* tantalum mononitride (space group P-62m, hexagonal), magnesium impurity atoms dissolved, element-rich limits at μ_i = μ_i(pure element) or where a vacancy formation energy reaches zero, other compounds neglected: RPBE on r²SCAN geometries (remark: the same calculation in r2SCAN missed its lab check; may not be converged with the cell's size; this route is in doubt) equilibrium activation energy of diffusion by Ta vacancies, from its most stable site (Ta-rich) 6.31 eV, equilibrium activation energy of diffusion by Ta vacancies, from its most stable site (N-rich) 4.34 eV
* tantalum monocarbide (space group Fm-3m, cubic), scandium impurity atoms dissolved, element-rich limits at μ_i = μ_i(pure element) or where a vacancy formation energy reaches zero, other compounds neglected: RPBE on r²SCAN geometries (remark: the same calculation in r2SCAN missed its lab check; this route is in doubt) equilibrium activation energy of diffusion by Ta vacancies, from its most stable site (Ta-rich) 8.01 eV, equilibrium activation energy of diffusion by Ta vacancies, from its most stable site (C-rich) 7.59 eV